DFT results

PET-OMat-S (machine-learned potential) predicts that neutral antisite W on the Te sublattice (site 4 of 4) in Nb2WSe2Te4 [#156] (36-atom cell, chemical potentials of the pure elements) (remark: doubtful: it includes the strain energy of another functional's geometry) has an energy of formation of 3.8 eV.